Simulation summary

| compound | system | functional | remark | segregation energy relative to a substitutional site in bulk MoSi₂ (negative = favorable segregation) [eV] |
|---|---|---|---|---|
| Cu substituting on the Si site at the (211) twin interface in C11b-type MoSi₂ | Si substitutional site, 2.0 Å off the boundary plane, 1 solute/0.85 nm² | r²SCAN | not checked against measurements | -0.29 |